According to r2SCAN (VASP, relaxed, spin orbit: False), the Sn-on-Si substitution with 5 Ti and 2 Si neighbours in the film of the a-Ti0.50Si0.50-on-Si contact (site 2, sample 4) has a segregation energy ΔE_seg vs. bulk of -0.569 eV, an electron Schottky barrier shift ΔφBn of 0.0182 eV and a change in volume relative to the undoped structure of 9.17 Å3.

At the r2SCAN (our DFT code, unrelaxed) level, sample 3 of the contact of amorphous Ti0.50Si0.50 on silicon with Si replaced by In at plane 3, site 1 (4 Si neighbours) shows a segregation energy ΔE_seg vs. bulk of -1.13 eV and an electron Schottky barrier shift ΔφBn of 0.331 eV.

According to PET-MAD (a learned potential, unrelaxed), Ga for Ge in the film (site 5, with 3 Ti and 2 Si as neighbours) at a contact of amorphous Ti0.33(Si,Ge)0.67 on Si0.5Ge0.5, sample 3 has a segregation energy ΔE_seg vs. bulk of -0.0428 eV.

According to PET-MAD (a learned potential, unrelaxed), B for Ge in plane 3 (site 3, with 2 Ge and 2 Si as neighbours) at a contact of amorphous Ti0.50(Si,Ge)0.50 on Si0.5Ge0.5, sample 6 has a segregation energy ΔE_seg vs. bulk of 0.186 eV.

At the HSE06 + spin-orbit coupling level, sample 4 of the contact of amorphous Ni0.50Si0.50 on silicon with Si replaced by Sb at plane 3, site 3 (4 Si neighbours) shows a segregation energy ΔE_seg vs. bulk of -0.835 eV and an electron Schottky barrier shift ΔφBn of -0.824 eV.

At the r2SCAN (VASP, relaxed) level, S for Si in the film (site 2, with 5 Ti and 2 Si as neighbours) at a contact of amorphous Ti0.50(Si,Ge)0.50 on Si0.5Ge0.5, sample 4 shows a segregation energy ΔE_seg vs. bulk of -2.34 eV, an electron Schottky barrier shift ΔφBn of 0.117 eV and a change in volume relative to the undoped structure of 6.68 Å3.

According to HSE06 + spin-orbit coupling (our DFT code), sample 4 of the contact of amorphous Y0.33Si0.67 on silicon with Si replaced by As at plane 3, site 3 (4 Si neighbours) has a segregation energy ΔE_seg vs. bulk of -0.56 eV and an electron Schottky barrier shift ΔφBn of -0.685 eV.

At the PET-MAD (a learned potential, unrelaxed) level, Sb substituting for Ge in plane 3 of the Si0.5Ge0.5/amorphous Ni0.50(Si,Ge)0.50 interface (site 4, coordinated by 4 Si, sample 2) shows a segregation energy ΔE_seg vs. bulk of -0.29 eV.

At the PET-MAD (a learned potential, unrelaxed) level, sample 4 of the contact of amorphous Pt0.50Si0.50 on silicon with Si replaced by Sb at plane 2, site 4 (4 Si neighbours) shows a segregation energy ΔE_seg vs. bulk of -0.498 eV.

According to r2SCAN (VASP, relaxed, k points: 4), sample 13 of the contact of amorphous Ti0.50Si0.50 on silicon with Si replaced by B at plane 5, site 1 (4 Si neighbours) has a segregation energy ΔE_seg vs. bulk of -0.38 eV, an electron Schottky barrier shift ΔφBn of 0.945 eV and a change in volume relative to the undoped structure of -9.59 Å3.

According to r2SCAN (VASP, relaxed), Se substituting for Ge in plane 3 (site 7, 2 Ge and 2 Si neighbors) at the a-Ti0.50(Si,Ge)0.50/Si0.5Ge0.5 interface, wide sample 7 has a segregation energy ΔE_seg vs. bulk of -1.34 eV, an electron Schottky barrier shift ΔφBn of -0.350 eV and a change in volume relative to the undoped structure of 11.2 Å3.

At the HSE06 (VASP, unrelaxed) level, the phosphorus dopant replacing silicon at site 3 of plane 1, next to 3 Ni, 2 Ge and 1 Si atoms, at the interface between Si0.5Ge0.5 and amorphous Ni0.50(Si,Ge)0.50 (sample 3) shows a segregation energy ΔE_seg vs. bulk of -0.982 eV and an electron Schottky barrier shift ΔφBn of -0.130 eV.

According to r2SCAN (VASP, relaxed, k points: 6), sample 11 of the contact of amorphous Ti0.50Si0.50 on silicon with Si replaced by As at plane 4, site 1 (4 Si neighbours) has a segregation energy ΔE_seg vs. bulk of -0.0674 eV, an electron Schottky barrier shift ΔφBn of -0.348 eV and a change in volume relative to the undoped structure of 1.50 Å3.

According to r2SCAN (VASP, relaxed), Sb for Si in plane 2 (site 1, with 1 Ti and 4 Si as neighbours) at a contact of amorphous Ti0.50Si0.50 on Si, sample 11 has a segregation energy ΔE_seg vs. bulk of -0.59 eV, an electron Schottky barrier shift ΔφBn of -0.115 eV and a change in volume relative to the undoped structure of 9.00 Å3.

At the r2SCAN (VASP, relaxed) level, Al for Ge in the film (site 6, with 3 Ti, 1 Ge and 2 Si as neighbours) at a contact of amorphous Ti0.33(Si,Ge)0.67 on Si0.5Ge0.5, sample 3 shows a segregation energy ΔE_seg vs. bulk of -0.687 eV, an electron Schottky barrier shift ΔφBn of 0.0602 eV and a change in volume relative to the undoped structure of -1.38 Å3.

According to PET-MAD (a learned potential, unrelaxed), Sb substituting for Ge in plane 3 (site 4, 3 Ge and 1 Si neighbors) at the a-Ti0.33(Si,Ge)0.67/Si0.5Ge0.5 interface, sample 3 has a segregation energy ΔE_seg vs. bulk of -0.277 eV.